| Formula | Symmetry | System | Functional | Remark | Result |
|---|---|---|---|---|---|
| reaction Ru(Cp)* → Ru(cyclo[CCHCHCHCH])* + H* on Ru(0001) precovered with 3.9 O per nm² | - | supercell area of 1.02 nm² | RPBE//rev-vdW-DF2 | this method puts whole depositions too far uphill | reaction energy at infinite separation of the adsorbed species 1.35 eV |
| 2×1 reconstruction of the Si₀.₅Ge₀.₅ (100) surface terminated with one hydrogen per dimerized atom | - | reaction Ge-H* + aniline → Ge-NHPh* + H2, 1.22 nm² supercell, gas pressure 10 Pa | transition-state theory on optB88-vdW//r²SCAN+rVV10 | r2SCAN+rVV10 missed its lab check on sticking probabilities; from a constrained structure, not a true saddle; one random arrangement of the alloy; with estimated vibrations | log10(r_net / s⁻¹) per site at 150 °C, competing reactions neglected -17.8; log10(r_net / s⁻¹) per site at 250 °C, competing reactions neglected -14.6; log10(r_net / s⁻¹) per site at 350 °C, competing reactions neglected -12.3; log10(r_net / s⁻¹) per site at 450 °C, competing reactions neglected -10.7 |
| hydrogen-terminated silicon (100)-(2×1) with singly capped dimer atoms, modified by adding 0.8 × 10¹⁴ cm⁻² of HF | - | recoil ejection of F from the surface, outward normal impulse on an outermost fluorine atom bound to 1 surface silicon atom, 1.18 nm² simulation cell at 0 K | RPBE on r²SCAN geometries | the same calculation in r2SCAN missed its lab check on differences between elements' cohesive energies | energy required to fully detach neutral F without re-optimisation of any atomic positions 5.72 eV |
| a-InGaZnO₄ model prepared by cooling at 270 K/ps | - | O atom (of a hydroxyl; neighbours In at 2.15 Å (which has 5 O), In at 2.18 Å (6 O), In at 2.43 Å (7 O); H at 0.978 Å; 0.98 Å from the defect) at interstitial H (charge +1; as a hydroxyl; nearest metals In at 2.6 Å, In at 2.7 Å, In at 2.8 Å, Ga at 2.8 Å and Zn at 2.9 Å) | r²SCAN ΔSCF | a learned potential made the glass; includes a lasting rearrangement of the glass; without the cell's charged background, about 0.2 eV higher per unit of positive charge | O 1s chemical shift in binding energy, referenced to the average of all O sites in the defect-free film 1.39 eV |
| hydroxylated monoclinic HfO2(-111), with 2.3 terminal OH and 2.3 bridging OH per nm² | - | surface O atom (bonded to 2 Hf, and to Ru of the adsorbate; 0.7 Å below the adsorbate-free surface's top heavy atom) beside the adsorbed product of the step O-H* + RuCp2 → O-Ru(C5H5)* + CpH, coverage 0.76 per nm² | PBEsol ΔSCF on r²SCAN+rVV10 geometries | its lab check passed, but had no case like this; the product may have lower forms | O 1s core ionization energy (relative to the vacuum level of the surface with no adsorbate, calibrated using one experimental peak) 535.04 eV; O 1s BE shift from the substrate signal -0.31 eV |
| HfO₂ (polar orthorhombic, Pca2_1) co-doped with Y on 6.25% and Ce on 3.12% of cation sites, with charge-compensating vacancies on 1.56% of the O sublattice | - | zero stress, single Hf₂₉Y₂CeO₆₃ SQS, homogeneous polarization switching via Pbcm, O ions crossing the cation planes | DFT (PBEsol) | not checked against measurements | polarization switching barrier 162.0 meV per formula unit; E_reversed − E_initial (dopants fixed in place) 13.7 meV per formula unit; spontaneous polarisation along c, taken as half the switched charge 68.6 μC/cm² |
| yttrium aluminum garnet (Al₅O₁₂Y₃) | - | substitutional Na impurity at the Al site (Na(Al)), substitutional site 16a, coordination number 6 with O ligands, mean bond length at the site 1.92 Å | r²SCAN with HSE06 band edges + a polaron self-interaction correction | a lower state may be missing; a charge may not be stable | zero-phonon line for electron capture in charge state -1 4.42 eV; Franck–Condon shift for electron capture at charge -1 1.24 eV; average vibrational quantum for electron capture by a centre of charge -1 65 meV; lower-bound estimate of the Huang–Rhys parameter S for electron trapping in charge state -1 19.2; classical barrier for nonradiative electron capture in the -1 charge state 2.04 eV; emission bandwidth at 300 K for electron capture by a center of charge -1 0.72 eV |
| Hf-doped rutile TiO₂ (1 Hf replacing Ti in 8 formula units) | - | (110) film at +2% biaxial strain, space group Cm, the ideal rutile cell's axes a ≤ b, single domain at 0 K and fixed strain | DFT-LDA | the same calculation in r2SCAN+rVV10 missed its lab check; functionals disagree on whether it's polar; for one orientation of the dopants; the cell is polar, so this may be a frozen ferroelectric's response; its symmetry isn't settled; undoped rutile TiO2 comes out much too soft | orientationally averaged static dielectric constant 1080; static dielectric constant ε_s normal to the film plane 88.3; static dielectric constant ε_0 in the a direction 384; static dielectric constant along b 384; static dielectric constant along c 2490 |
| GaAs (F-43m) with a substitutional cadmium concentration of 1.4×10²¹ cm⁻³ (6.25% of the gallium sublattice) | - | neutral dopants in a periodic supercell, undoped r2SCAN lattice parameters, without SOC | LAK on r²SCAN geometries | not checked against measurements | free holes per dopant 1 |
| clean (111)-oriented CoSi₂ surface terminating in a silicon–cobalt–silicon triple layer | - | removal of one surface atom as Co(g), 1.10 nm² supercell | rev-vdW-DF2//r²SCAN+rVV10 | not checked against measurements; an upper bound | removal energy at the easiest site found, with any ligands taken from the surface 6.63 eV |
| beta-N₄Si₃ | P6₃/m, #176 | vacancy–Ge defect pair (Va(N)–Ge(Si)), N site with Si coordination number 3 and average bond distance 1.74 Å, supercell moment 1 μB for charge -2, 0 μB for charge -3, metastable atomic arrangement for charge -3 | HSE06 + one-dimensional multiphonon theory | other routes probably dominate; the repulsion is overstated; such values missed their lab check badly, and real capture can be far faster | direct multiphonon electron capture cross-section at 300 K, charge state -2 6.7e-23 cm²; direct multiphonon electron capture cross-section at 150 K, charge state -2 2.4e-24 cm²; direct multiphonon electron capture cross-section at 450 K, charge state -2 3e-22 cm²; direct multiphonon electron capture coefficient at 300 K for the defect in charge state -2 9.3e-16 cm³/s; activation energy of the electron capture cross-section near 300 K, charge state -2 0.11 eV |
| Ti-site vacancy in a-Ti₄₂C₁₇N₄₁ | - | mean value over the sites sampled | PBEsol on r²SCAN geometries | not checked against measurements; a learned potential made the glass; sites were chosen for an easy hop of the host's atom | energy of formation with respect to bulk Ti 4.25 eV |
| antipolar orthorhombic (Pbca) HfO2 with N on 3.12% of the anion sites and compensating vacancies on 1.56% of the O sites | - | stress-free, Hf32O61N2 cell | DFT-LDA | not checked against measurements | calculated energy band gap (counting any defect levels) 3.29 eV |
| heavily Sb-doped Si₃Ge (P-4m2) with 3.12% substitution on the Ge sublattice (3.8×10²⁰ cm⁻³) | - | ordered alloy, periodically repeated neutral dopants, lattice constants fixed at the undoped r2SCAN values, no SOC | DFT (r2SCAN) | the same calculation in HSE06 missed its lab check | m*_opt ∥ c (undoped host, rigid bands, same n) 0.362 m_e; optical effective mass perpendicular to the c axis (undoped host, rigid bands, same electron concentration) 0.479 m_e |
| Si DB (three C back bonds) with the DB atom replaced by B near the interface of SiO₂ on the (0001) and (000-1) faces of 4H-SiC | - | interface 1 (SiO₂ on the silicon face, (0001), of 4H-SiC), 0.8 Å into the 4H-SiC | DFT (r2SCAN) | one site in one model; one charge is only metastable; the same calculation in HSE06 missed its lab check | E_t − E_v (0/-1), 4H-SiC 2.77 eV; E_t − E_v (-1/-2), 4H-SiC 3.39 eV |
| clean RuAl(110) surface | - | W atom (bonded to 6 F, and to Ru of the surface) of intact adsorbed WF6, adsorption density 1.00 nm⁻² | r²SCAN+rVV10 | partly dissociated, with a bond stretched by over 18%; at best metastable, as a reacted form is lower | shortest W–F bond 1.89 angstrom; longest W–F bond 2.18 angstrom; interatomic distance of the W-Ru bond (adsorbate to substrate) 2.33 angstrom; height above the topmost non-hydrogen atom of the adsorbate-free surface 1.9 angstrom |
| 4H-CSi | - | O–N defect pair (Oᵢ–N(C)), charge-state-specific ground-state geometry | hybrid DFT (HSE06) | not checked against measurements | lowest of the three principal elastic dipole components, charge +1, Fermi level pinned to the VBM (positive = lattice dilation) -4.0 eV; median eigenvalue of P_ij for q = +1 and E_F = E_v (positive = lattice expansion) 4.2 eV; highest elastic dipole principal value for the defect with charge +1, Fermi level at the top of the valence band (expansion positive) 29.4 eV |
| the aqueous cleavage of the Si-N bond of Si(NH2)3-NHSiH3 (a cluster model of silicon nitride) by water (helped by F⁻) | - | 3 further explicit waters, etchant at 1 mol/L, associative path | LC-ωPBE-D3(BJ)/SMD//B3LYP-D4 | this method missed its lab check | ΔG(separated reactants → reactant complex) at 25 °C 22.9 kJ/mol; free energy of TS1 with respect to the isolated reactants at 25 °C (Si–O formation with 2 H transfers) 82.3 kJ/mol; ΔG of the first intermediate (adduct) vs. separated reactants at 25 °C 17.1 kJ/mol; ΔG of TS2 vs. separated reactants (H transfer, 25 °C) 52.5 kJ/mol; second-intermediate free energy referenced to the free reactants (adduct, 25 °C) 51.8 kJ/mol; relative free energy ΔG of the adduct INT3 at 25 °C with the separated reactants as reference 45.7 kJ/mol |
| gas-phase dissociative electron attachment e⁻ + TaCl4(NMe2) → TaCl3(NMe2)⁻ + Cl | - | - | r²SCAN-D4//ωB97X-D3(BJ) | not checked against measurements; a ground state's spin is unsure | E_th (thermochemical, 0 K) 2.90 eV |
| gaseous Rh(MeCp) | - | name: (methylcyclopentadienyl)rhodium | ωB97M-V//ωB97X-D3(BJ) | - | C(2p) character of the hole left by vertical ionisation 51 %; Rh(4d) character of the hole left by vertical ionisation 44 %; root-mean-square radius of the orbital emptied on vertical ionisation 1.8 angstrom |
| N₂OSi₂ | Cmc2₁, #36 | F–B defect pair (F(O)–B(Si)), in the q = 0 charge state | DFT (r2SCAN) | such values missed their lab check | ΔE_B(N 1s) w.r.t. perfect bulk (initial-state approx., 1 atom, 1.9 Å from defect center) 0.13 eV; mean initial-state N 1s binding energy shift of 2 atoms at 2.0 Å from the defect centre, relative to the pristine crystal -0.01 eV; ΔE_B(N 1s) w.r.t. perfect bulk (initial-state approx., 1 atom, 3.2 Å from defect center) -0.13 eV; ΔE_B(N 1s) w.r.t. perfect bulk (initial-state approx., 1 atom, 3.4 Å from defect center) -0.13 eV; mean initial-state N 1s binding energy shift of 2 atoms at 3.5 Å from the defect centre, relative to the pristine crystal 0.07 eV; initial-state N 1s BE shift vs. pristine bulk (one atom at 3.8 Å from the defect center, lower-valued of 2 distinct environments there) -0.11 eV |
| gas-phase reaction CoCp(CO) + Si(CH3)(OSiH3)3 → Co(Si(OSiH3)3)(CH3)Cp(CO) | - | second reactant: a molecular model of a methyl; surface modeled: a low-k organosilicate | r²SCAN-D4//ωB97X-D3(BJ) | not checked against measurements; another of the model's groups binds in the highest saddle, which may lie too low | singlet TS enthalpy relative to isolated reactants (T = 298 K) 20.1 kJ/mol |
| NHNH adsorbed on Hf/N-terminated HfN(100) | - | - | rev-vdW-DF2 | the program warned about an electronic state | shortest adsorbate-to-substrate N–Hf bond distance 2.14 angstrom; N–H bond length in the adsorbate 1.02 angstrom; N–N bond length in the adsorbate 1.40 angstrom |
| amorphous In-Ga-Zn-O (In:Ga:Zn = 1:4:1) | - | Ga atom (with a share of the trapped electrons; neighbours O at 1.91, 1.98, 2.00 and 2.13 Å; nearest metal Ga at 2.67 Å; 1.66 Å from the defect) at an O vacancy (charge 0; the missing O was bonded to 1 In and 2 Ga; nearest metals Ga at 1.3 Å, Ga at 1.7 Å, In at 2.5 Å, Ga at 3.1 Å and Ga at 3.4 Å) | LAK ΔSCF on r²SCAN geometries | not checked against measurements; a learned potential made the glass | Ga 2p chemical shift in binding energy, referenced to the average of all Ga sites in the defect-free film -0.23 eV |